{"formula": "TaMoRuIr5", "sg": "Pmm2, no. 25", "xc": "mBEEF", "density of states within about 0.2 eV of the Fermi level [states/eV per atom]": 0.440}
{"formula": "MgCd2Zn2O5", "sg": "I-4m2", "case": "-0.8% biaxial strain in the (001) plane", "xc": "SCAN+rVV10", "energy relative to the unstrained cell [meV/atom]": 0.482, "mean in-plane stress, positive in tension [GPa]": -0.633}
{"formula": "AgSnCl3", "sg": "P1, no. 1", "xc": "MACE-MPA-0 (machine-learned potential)", "bulk modulus [GPa]": 11}
{"formula": "C2H2N2Se", "sg": "Pnma, no. 62", "xc": "rVV10", "volume [Å³ per atom]": 15.0}